{"formula": "Ga3InP3Sb", "sg": "Pmm2", "xc": "r2SCAN", "volume per atom [Å³/atom]": 23.5}